Simulation summary

1. orthorhombic MnCo4Al3 in Pmmm: DFT (r2SCAN) elastic constant (C44) 90.0 GPa, elastic constant (C55) 159 GPa, elastic constant (C66) 160 GPa
2. K4TeO5 in I4: DFT (r2SCAN) formation energy -1.60 eV/atom
3. rhombohedral KLuSe2 in R-3m: r2SCAN+rVV10 band centre from the valence band top (filled shells, Se 4p) -1.79 eV
4. tetragonal Sr4GaBi4 in P42/nmc: r2SCAN+rVV10 mean Bader basin volume (Sr) 22.0 Å³, mean Bader basin volume (Ga) 20.1 Å³, mean Bader basin volume (Bi) 54.4 Å³